tetragonal ordered YPd<sub>2</sub>Ga<sub>0.5</sub>Al<sub>1.5</sub> [P-4m2, no. 115] / r2SCAN meta-GGA / optical dielectric constant (real part, 633 nm) -11 / ε<sub>2</sub> at 633 nm 9.1
orthorhombic Ga<sub>3</sub>Pt<sub>2</sub>Sr<sub>3</sub> [Cmcm, no. 63] / r2SCAN meta-GGA / optical dielectric constant (real part, 633 nm) -3.5 / ε<sub>2</sub> at 633 nm 11
hexagonal In<sub>3</sub>AgY<sub>3</sub>Ge<sub>2</sub> [P-62m, no. 189] / r2SCAN meta-GGA / optical dielectric constant (real part, 633 nm) 4.8 / ε<sub>2</sub> at 633 nm 23
cubic In<sub>2</sub>Sc<sub>6</sub>N [Fm-3m, no. 225] / r2SCAN meta-GGA / optical dielectric constant (real part, 633 nm) 0.55 / ε<sub>2</sub> at 633 nm 17
orthorhombic Ag<sub>2</sub>TeO<sub>4</sub> [Fddd, no. 70] / r2SCAN meta-GGA / optical dielectric constant (real part, 633 nm) 5.5 / ε<sub>2</sub> at 633 nm 2.5
monoclinic Pd<sub>4</sub>Rh<sub>2</sub>W [C2/m, no. 12] / r2SCAN meta-GGA / optical dielectric constant (real part, 633 nm) -8.1 / ε<sub>2</sub> at 633 nm 37
orthorhombic Ga<sub>5</sub>Ru<sub>6</sub>Mo [Immm, no. 71] / r2SCAN meta-GGA / optical dielectric constant (real part, 633 nm) 11 / ε<sub>2</sub> at 633 nm 23
orthorhombic Ga<sub>3</sub>MgSr<sub>2</sub> [Fmmm, no. 69] / r2SCAN meta-GGA / optical dielectric constant (real part, 633 nm) -5.3 / ε<sub>2</sub> at 633 nm 19
orthorhombic Ti<sub>4</sub>HfN<sub>6</sub> [Cmcm, no. 63] / r2SCAN meta-GGA / optical dielectric constant (real part, 633 nm) 5.4 / ε<sub>2</sub> at 633 nm 2.5
orthorhombic In<sub>3</sub>Ir<sub>2</sub>TiZr<sub>2</sub> [Amm2, no. 38] / r2SCAN meta-GGA / optical dielectric constant (real part, 633 nm) -1.1 / ε<sub>2</sub> at 633 nm 30
cubic Zn<sub>2</sub>AgTi [Fm-3m, no. 225] / r2SCAN meta-GGA / optical dielectric constant (real part, 633 nm) 2.6 / ε<sub>2</sub> at 633 nm 17
IrAuIn4 [P4/mmm] / r2SCAN meta-GGA / optical dielectric constant (real part, 633 nm) -7.8 / ε<sub>2</sub> at 633 nm 8.7
orthorhombic Sn<sub>3</sub>NiMg [Cmmm, no. 65] / r2SCAN meta-GGA / optical dielectric constant (real part, 633 nm) -6.1 / ε<sub>2</sub> at 633 nm 24
orthorhombic Al<sub>3</sub>Sr<sub>2</sub>Si [Pmm2, no. 25] / r2SCAN meta-GGA / optical dielectric constant (real part, 633 nm) 12 / ε<sub>2</sub> at 633 nm 17
orthorhombic Ag<sub>5</sub>SiS<sub>4</sub> [Pmmn, no. 59] / r2SCAN meta-GGA / optical dielectric constant (real part, 633 nm) 5.5 / ε<sub>2</sub> at 633 nm 4.1
rhombohedral Rh<sub>8</sub>Mg<sub>3</sub>Y [R3m, no. 160] / r2SCAN meta-GGA / optical dielectric constant (real part, 633 nm) -17 / ε<sub>2</sub> at 633 nm 24